First-principles data

| formula | space group | case | method | remark | result |
|---|---|---|---|---|---|
| Pd4AuZn5 | P4/mmm | - | r2SCAN+rVV10+SOC | doubtful: it includes the strain energy of another functional's geometry | E_form -0.52 eV per atom |
| Ti5In2Bi(100) | I4/mmm | thickness t = 8.4 Å | PBEsol | - | specific surface energy 1.44 J/m^2 |
| AuCu3 | I4/mmm | neutral missing gold atom, Cu-rich case, periodic cell with 32 atoms | r2SCAN+SOC | - | E_form 1.45 eV |
| V4WIr5 | P4/mmm | (110) surface, 5.8 Å film | PET-OMat-S (machine-learned potential) | - | specific surface energy 2.96 J/m^2 |